First-principles data

With vdW-DF3-opt2, we obtain for SnMoW (space group I4/mmm) (biaxial ε∥ = -0.5%, (001) plane) a density of states within about 0.2 eV of the Fermi level of 0.344 states/eV per atom.
With HSE06, we obtain for Ca4N2ClI (space group P-6m2) a calculated band gap of 3.46 eV.
Calculations on Zn4SeS2Te (space group I-4) (+2% biaxial strain in the (100) plane, other dimensions held) with PBEsol yield a calculated band gap of 1.31 eV.
Calculations on Mg4AsPN6 (space group Cm) with rVV10 (remark: doubtful: it includes the strain energy of another functional's geometry) yield an energy of formation of -0.80 eV/atom.
Calculations on ZrMgN2 (space group R-3m) (biaxial ε∥ = -2%, (0001) plane) with PBEsol yield a lowest optical phonon at the zone centre (negative if imaginary) of 176.0 cm⁻¹, a mean lattice thermal conductivity at 300 K of 23.35 W/(m K), a lattice thermal conductivity across the c axis at 300 K of 27.39 W/(m K), a lattice thermal conductivity along the c axis at 300 K of 15.28 W/(m K) and a mean lattice thermal conductivity at 300 K with a single isotope of each element of 24.63 W/(m K).
With rev-vdW-DF2, we obtain for La2PtAl (space group Amm2) (remark: doubtful: it relaxed to a cell whose proportions differ from the given one's by over 8%) a volume of 27.0 Å³/atom.
Calculations on ZnCo4Sc (space group F-43m) with PBEsol+DMFT yield a largest lasting moment of a d shell in the paramagnet of 0.551 μB, a largest instantaneous moment of a d shell of 1.509 μB and a mass enhancement of the quasiparticles of 1.949.
With DD-RSH-CAM, we obtain for In4P3As (space group P3m1) (uniaxial ε_[0001] = +2.4%, ε⊥ = 0) a calculated band gap of 0.80 eV.